Within r2SCAN+rVV10, a surface Si atom (bonded to 3 O, and to F of the adsorbate; 1.5 Å below the adsorbate-free surface's top heavy atom) beside reacted WF6 (split into F5W (on O) and F (on Si)) on dehydrated amorphous SiO2 with strained, exposed Si sites and 1.4 free OH/nm² (0.69 nm⁻² coverage) (remark: one small patch, and a learned potential made the glass; the surface is metastable, as it has a lower form; other products may be lower) is found to have a shortest bond length Si-O of 1.61 Å, a longest bond length Si-O of 1.62 Å and a bond length Si-F (to the adsorbate) of 1.57 Å.